| formula | system | method | remark | shift in the O K-edge absorption threshold with respect to the same atom without the defect [eV] | O K-edge NEXAFS centroid shift referenced to the same atom without the defect [eV] |
|---|---|---|---|---|---|
| amorphous indium-gallium oxide (1:5 In:Ga) | O atom (of a hydroxyl; neighbours Ga at 1.86 Å (which has 4 O), Ga at 1.96 Å (5 O); H at 0.982 Å; 0.98 Å from the defect) at interstitial H (charge +1; as a hydroxyl; nearest metals Ga at 2.3 Å, Ga at 2.4 Å, Ga at 2.5 Å, Ga at 2.8 Å and Ga at 3.4 Å) | LAK with a full core hole on r2SCAN geometries | such values missed their lab check; a learned potential made the glass; includes a lasting rearrangement of the glass | 1.38 | 0.76 |